DFT results

melt-quenched amorphous InGaZnO4 (quench rate 3 K/ps), O atom (bonded to 1 Ga and 3 Zn; 3.46 Å from the defect) at an O vacancy holding one H (charge +1; as H on metal; the missing O was bonded to 2 In and 1 Zn; nearest metals Zn at 2.1 Å, In at 2.1 Å, In at 2.1 Å, Ga at 3.0 Å and Zn at 3.5 Å) by HSE06 on r2SCAN geometries (remark: such values missed their lab check; a learned potential made the glass) => quadrupole coupling C_Q of ¹⁷O 3.70 MHz